First-principles data

Ca2ScMn6Si6 [I4/mmm] was studied in r2SCAN meta-GGA, where its ratio of the second-greatest to the greatest of the three principal plasma energies equals 1, its share of sunlight that a flat surface absorbs equals 53 %, its transmittance of daylight through a film 200 nm thick equals 0.00 %, its plasmonic quality −ε1/ε2 at 555 nm equals 0.00, its reflectance at 555 nm equals 53 % and its contrast of the reflectance between polarisations at 555 nm equals 5 points.
The (1 0 0) surface plane of ordered Mg₀.₁₂₅Cd₀.₈₇₅Te [F-43m] was studied in r2SCAN+rVV10, where its surface energy equals 0.45 J/m².
Within r2SCAN meta-GGA, CuRhCa [Pnma] is found to have a density of 6.30 g/cm³, an energy above competing phases of 184 meV/atom, a cohesive energy of 3.97 eV/atom and a states at Fermi level of 0.57 per eV per atom.
Within r2SCAN meta-GGA, Ta₄GaTe₄Se₄ [F-43m] is found to have a width of the clear window above the lowest plasmon of 0.00 eV, a width of the hyperbolic range of photon energy of 0.00 eV, a chroma C* of 5, a lightness L* of 63, a redness a* of 5 and a yellowness b* of -1.